tetragonal Ru5Rh4 in #139 | r²SCAN | shear modulus: 196 GPa | Young's modulus: 486 GPa
rhombohedral Ti3NbAl2C2 in #166, spin-paired calculation | r²SCAN | density: 4.63 g/cm³ | cohesive energy: 6.05 eV/atom | states at Fermi level: 0.446 per eV per atom
monoclinic KLiMgTe2 in #10 | r²SCAN | volume: 31.6 Å³ per atom
tetragonal NaCaYCdF8 in #119 | HSE | calculated band gap: 7.49 eV
cubic ordered Mg0.75Cd0.25Se in #215, point defect Cd_i | r²SCAN+rVV10 | binding energy of one added Cd atom: -2.92 eV | volume that one added Cd atom takes up: 27.5 Å³ | change of the cell's net moment with one Cd atom added: 0.00 μB
Y3Pt2Ge3 in Cmcm, interstitial He | r²SCAN | change of the cell's net moment with one He atom added: 0.00 μB
hexagonal Y3In(0001) surface in #194 | r²SCAN | work function: 3.57 eV
triclinic Sc11Ga20CrO48 in #1 | r²SCAN | energy of formation: -2.64 eV per atom
orthorhombic Zr4N in #64 | r²SCAN, for its lowest face | surface energy: 1.71 J/m² | work function: 3.35 eV
trigonal SmCrTeO6 in #163 | r²SCAN+U | shear modulus: 74 GPa | Young's modulus: 192 GPa
trigonal PbAs2O6(0001) surface in #162 | r²SCAN (remark: may be polar) | surface energy: 1.79 J/m²
orthorhombic TlPm4Te3 in #65 | r²SCAN+rVV10 | shear modulus: 32 GPa | Young's modulus: 81 GPa